Computed values

* Ag₃Au₃CuIn₆Ni₂ (R3): GAM (remark: doubtful: it includes the strain energy of another functional's geometry) NiAuAgIn₂–CuAuAgIn₂ mixing energy (P3m1 endmembers as reference) -2.245 meV per atom
* Ag₃Au₃Cu₂In₆Ni (R3): PBEsol NiAuAgIn₂–CuAuAgIn₂ mixing energy (P3m1 endmembers as reference) -2.081 meV per atom